Computed values

harmonic transition-state theory on RPBE//rev-vdW-DF2 predicts that the surface reaction TaCl5* + AlCl2* ⟶ TaCl4* + AlCl3* on the Al-terminated Al3Ta(110) slab (remark: the program warned about an electronic state) has a log₁₀(k_−1/s⁻¹), reverse step, per site with θ = 1 for each reacting adsorbate, T = 300 °C of -1.0. RPBE on rescaled r²SCAN geometries gives the substitutional-interstitial Al-C pair (Al on the Rh site) in Rh (rhodium) (Fm-3m, #225) (108-atom host supercell) (remark: not checked against measurements) a maximum binding energy among the configurations examined (attraction positive) of 0.113 eV. r²SCAN+rVV10 predicts that the reaction AsH3(g) → AsH2* + H* (dissociative adsorption) at facing atoms of two dimer rows (bare Si and bare Si) on clean Si(001)-(2×1) (2.36 nm² simulation cell) (remark: this method missed its lab check on barriers; a state with two lone dangling bonds may have a lower, spin-polarized form) has an activation energy from the adsorbed state of 0.13 eV, an E$_{TS}$ − E(separated reactants) of -0.88 eV and an activation energy for the back reaction of 1.44 eV. r²SCAN+rVV10 gives a single Co adatom on the Mo(110) surface whose outermost layer is one-quarter Sn (remark: the added element's arrangement is assumed) a nearest Mo neighbor distance in the transition-state geometry of the most favorable hop of 2.33 Å, a transition-state height above the clean surface's topmost atom, for the lowest-barrier hop of 1.62 Å, a Bader charge at the transition state of the lowest-barrier hop of -0.01 e and a magnitude of the adatom's Hirshfeld spin moment at the transition state of the lowest-barrier hop of 2.07 μ_B.